We ran DFT (PBEsol) on InBr3 (#164) (external pressure of 12 GPa) and found that its Fermi-level density of states is 0.223 states/eV per atom and its avg. Fermi velocity v_F is 2.212 10⁵ m/s.
We ran BLYP on AsGa2AlP4 (P-4m2) and found that its Fermi-level density of states is 0.035 states/eV per atom.
When BiInSb2Te6 (R3m) (at 2 GPa) is calculated with DFT (r2SCAN), the Fermi-level density of states is 0.021 states/eV per atom.
When CuZnInSb2 (Pmmm) (at 3 GPa) is calculated with DFT (LDA) (remark: doubtful), the Fermi-level density of states is 0.423 states/eV per atom.
When Ta5Nb (#10) (+2.4% axial strain in the [001] direction) is calculated with revPBE, the Fermi-level density of states is 1.245 states/eV per atom.
When Sr2HfNbO6 (#123) is calculated with DFT (PBEsol), the Fermi-level density of states is 0.228 states/eV per atom, the isotropic shear modulus μ (Hill approximation) is 91.49 GPa, the isotropic Young's modulus in the Voigt–Reuss–Hill (VRH) scheme is 234.6 GPa, the elastic stiffness coefficient c11 is 378.2 GPa, the elastic stiffness coefficient c12 is 79.04 GPa and the elastic stiffness coefficient c13 is 84.76 GPa.
When PtNi3GeSi3 (#6) is calculated with DFT (r2SCAN), the Fermi-level density of states is 0.289 states/eV per atom.
When Cs2ZrF4Br2 (#123) (+2% axial strain in the [001] direction) is calculated with DFT (PBE) (remark: doubtful), the Fermi-level density of states is 0.426 states/eV per atom.
When Ir2TlPb2 (#164) is calculated with DFT (PBE), the Fermi-level density of states is 0.318 states/eV per atom.
When α-Fe is calculated with DFT (PBEsol), the Fermi-level density of states is 0.944 states/eV per atom, the avg. Fermi velocity v_F is 4.185 10⁵ m/s, the spin polarization around the Fermi energy is 46.93 % and the largest local magnetic moment (spin contribution) is 2.102 μ_B. Experiment gives it an ordered moment of 2.18 μB (for Fe, spin moment, 3d plus 4s, neutron diffraction).
We ran DFT (LDA) on PbGe (#194) (external pressure of 4.5 GPa) and found that its Fermi-level density of states is 0.532 states/eV per atom.
We ran RPBE on rock salt VO (#225) and found that its Fermi-level density of states is 1.299 states/eV per atom and its avg. Fermi velocity v_F is 4.010 10⁵ m/s.